First-principles data

- LaTaO4 (C2/c): DFT (PBEsol) mean distance from the La site to its 8 nearest neighbours 2.489 Å